Calculated properties

Calculations on antipolar orthorhombic (Pbca) HfO2 with Al on 12.5% of the cation sites, Si on 6.25% of the cation sites and compensating vacancies on 3.12% of the O sites (stress-free, one quasi-random Hf26Al4Si2O62 cell) with DFT-LDA (remark: not checked against measurements) yield a shortest edge of the pseudocubic cell of 4.898 Å, a middle edge of the pseudocubic cell of 4.968 Å and a longest edge of the pseudocubic cell of 5.102 Å. With HSE06-D3(BJ)//r2SCAN+rVV10, we obtain for the etch step (*NH)SiF(CH3)2 + HF(g) + H2O(g) → *NH2 + H2O(g) + SiF2(CH3)2(g) (HF breaking the last Si-N back bond, with H2O as the proton's relay) on (101)-oriented α-cristobalite SiO₂ with 4.9 single surface silanol groups per square nanometer (lateral cell size: 1.63 nm²) (remark: not checked against measurements) a co-adsorption energy of both molecules before reaction (negative if bound) of -1.33 eV, a reaction energy (from the separated reactants to the separated products) of -0.44 eV, a reaction energy (from the separated reactants to the adsorbed products, before desorption) of -1.39 eV and a desorption energy of both gaseous products of 0.95 eV. Calculations on Cu(acac)2 adsorbed on Al/Cu-terminated η2-CuAl(001) (axes b < c < a) (acac: acetylacetonate) with optB88-vdW//rev-vdW-DF2 (remark: the same calculation in rev-vdW-DF2 missed its lab check on binding energies) yield a harmonic free energy of adsorption at 10 Pa (200 °C) of -3.29 eV, a harmonic free energy of adsorption at 10 Pa (300 °C) of -3.00 eV and a harmonic free energy of adsorption at 10 Pa (400 °C) of -2.71 eV. Calculations on HfO₂ in the non-polar Pbcn orthorhombic phase with uncompensated vacancies at 1.56% of the O sites (in-plane lattice fixed to that of the (001)-oriented polar phase under 0% biaxial strain, own lowest-energy orientation, Hf₃₂O₆₃ supercell) with r2SCAN+rVV10 yield a mean Bader charge of Hf of 2.70 e and a mean Bader charge of O of -1.37 e.